r2SCAN+rVV10 predicts that a shorted capacitor of polar (Pca21) Hf0.5Zr0.5O2 (111) between Ru(0001) electrodes (6 cation planes thick, ordered alloy, hcp Ru strained to fit the film, abrupt single-domain model, polarization counted from cubic fluorite, with Al in place of all the outermost cations and 1/2 O removed for each outermost cation at its top interface, polarized away from the top interface, at the interface that the polarization points away from) (remark: not checked against measurements; the film reconstructed here) has an areal density of contacts from the film's O to the electrode's Ru of 8.8 per nm², a shortest length of contacts from the film's O to the electrode's Ru of 1.99 Å, a mean length of contacts from the film's O to the electrode's Ru of 2.19 Å, an areal density of contacts from the film's Al to the electrode's Ru of 13.3 per nm², a shortest length of contacts from the film's Al to the electrode's Ru of 2.61 Å and a mean length of contacts from the film's Al to the electrode's Ru of 2.92 Å. r2SCAN+rVV10 predicts that a short-circuited RuO2(100)/HfO2(001)/RuO2(100) capacitor with a polar Pca2_1 film and O-terminated electrodes (8 cation planes thick, rutile RuO2 strained to fit the film, abrupt single-domain model, polarization counted from cubic fluorite, at the interface that the polarization points away from) (remark: not checked against measurements; an electrode reconstructed; the film reconstructed here) has an areal density of contacts from the film's O to the electrode's Ru of 7.6 per nm², a shortest length of contacts from the film's O to the electrode's Ru of 1.82 Å, a mean length of contacts from the film's O to the electrode's Ru of 1.92 Å, an areal density of contacts from the film's Hf to the electrode's O of 11.5 per nm², a shortest length of contacts from the film's Hf to the electrode's O of 2.10 Å and a mean length of contacts from the film's Hf to the electrode's O of 2.33 Å. r2SCAN+rVV10 predicts that a short-circuited RuO2(100)/Hf0.5Zr0.5O2(001)/RuO2(100) capacitor with a polar Pca2_1 film and O-terminated electrodes (4 cation planes thick, ordered alloy, rutile RuO2 strained to fit the film, abrupt single-domain model, polarization counted from cubic fluorite, polarity named as it started, at the interface that the polarization points away from) (remark: not checked against measurements; the film distorted out of its phase; the film reconstructed here) has an areal density of contacts from the film's O to the electrode's Ru of 7.6 per nm², a shortest length of contacts from the film's O to the electrode's Ru of 1.85 Å, a mean length of contacts from the film's O to the electrode's Ru of 1.96 Å, an areal density of contacts from the film's Hf to the electrode's O of 6.3 per nm², a shortest length of contacts from the film's Hf to the electrode's O of 2.07 Å and a mean length of contacts from the film's Hf to the electrode's O of 2.31 Å. r2SCAN+rVV10 gives a P4mm BaTiO3(001) ferroelectric capacitor with RuO2-terminated SrRuO3(001) top and bottom electrodes in short circuit (17 cation planes thick, ending in BaO, cubic perovskite SrRuO3 strained to fit the film, abrupt single-domain model, with Sr in place of all the outermost cations at its top interface, polarized away from the top interface, at the interface that the polarization points away from) (remark: not checked against measurements) an areal density of contacts from the film's O to the electrode's Ru of 6.4 per nm², a shortest length of contacts from the film's O to the electrode's Ru of 1.93 Å, a mean length of contacts from the film's O to the electrode's Ru of 1.93 Å, an areal density of contacts from the film's Sr to the electrode's O of 25.4 per nm², a shortest length of contacts from the film's Sr to the electrode's O of 2.83 Å and a mean length of contacts from the film's Sr to the electrode's O of 2.83 Å.